Calculated properties

Calculations on an isolated Ir adatom on one pseudomorphic Ir layer grown on Cu(111) with transition-state theory on r²SCAN+rVV10 (remark: not checked against measurements; the adatom is partly embedded, or the surface buckles under it; the added element's arrangement is assumed; the prefactor is assumed, and may be tenfold off) yield a site-exchange rate per path with a top-layer atom, 25 °C of 11 s⁻¹, a site-exchange rate per path with a top-layer atom, 100 °C of 3100 s⁻¹, a site-exchange rate per path with a top-layer atom, 250 °C of 2.2e+06 s⁻¹ and a site-exchange rate per path with a top-layer atom, 400 °C of 8.6e+07 s⁻¹.